Simulation summary

Crystal; Space group; Theory; Remark; Ratio of bulk modulus to shear modulus; Longitudinal acoustic velocity [km s⁻¹]; Shear sound velocity [km s⁻¹]; Average acoustic velocity [km s⁻¹]; Debye temperature [K]; κ_L,min [W/(m·K)]
Sr-Ag-Au-In compound SrAgAuIn; #160; r2SCAN; metallic, and in good metals electrons carry most of the heat; 2.12; 3.05; 1.64; 1.83; 185; 0.40
La3GeP; Pmmn; r2SCAN+rVV10; metallic, and in good metals electrons carry most of the heat; 2.18; 4.06; 2.16; 2.42; 233; 0.49
Ba-Au-Zn-Ga compound Ba2AuZn3Ga4; #115; r2SCAN; metallic, and in good metals electrons carry most of the heat; 2.01; 3.60; 1.97; 2.19; 232; 0.53
Ni12Ga3As (nickel gallium arsenide); #123; r2SCAN; metallic, and in good metals electrons carry most of the heat; 2.09; 6.00; 3.24; 3.62; 483; 1.4
MnInAlTe4 (manganese indium aluminum telluride); #82; r2SCAN+rVV10; -; 1.99; 3.15; 1.73; 1.92; 178; 0.36
LuAu2; I4/mmm; r2SCAN; metallic, and in good metals electrons carry most of the heat; 2.53; 3.40; 1.73; 1.94; 213; 0.52
Bi2Sn2Se5 (bismuth tin selenide); #164; r2SCAN+rVV10; -; 1.66; 3.21; 1.85; 2.06; 201; 0.42
SnVO5P; #2; r2SCAN+U; -; 1.81; 5.53; 3.12; 3.47; 443; 1.2